compound	system	theory	remark	result
bare NiAl(110)	surface Ni atom (bonded to 6 Al and 4 Ni, and to C of the adsorbate; level with the adsorbate-free surface's top heavy atom; one of 2 alike) beside intact adsorbed W(CO)6, coverage 1.08 per nm²	r2SCAN ΔSCF on r2SCAN+rVV10 geometries	its lab check passed, but had no case like this; at best metastable, as a reacted form is lower	Ni 2p3/2 core-level binding energy (CLBE, Fermi-level reference, aligned to one measured peak) 853.60 eV; ΔBE(Ni 2p3/2) vs. the substrate peak 0.73 eV; Ni 2p3/2 XPS shift due to initial-state effects, measured from the substrate's own peak 0.72 eV; final-state (screening) contribution to the Ni 2p3/2 binding energy shift from the substrate line 0.01 eV
bare (010) surface of NiSi (space group Pnma, b < a and b < c)	surface Ni atom (bonded to 5 Si, and to 2 Si of the adsorbate; 0.3 Å above the adsorbate-free surface's top heavy atom) beside intact adsorbed Si2H6, surface coverage 0.89 nm⁻²	PBEsol ΔSCF on r2SCAN+rVV10 geometries	its lab check passed, but had no case like this; the thin slab distorts; the surface is metastable, as it has a lower form; its calibration, in a metal, may not carry over; at best metastable, as a reacted form is lower	Ni 2p3/2 core-level binding energy (CLBE, Fermi-level reference, aligned to one measured peak) 853.43 eV